{"formula": "Ga5InP6", "sg": "P3m1", "case": "on the lattice of Ga5InAs6", "xc": "r2SCAN meta-GGA", "average electron effective mass [m₀]": 0.07}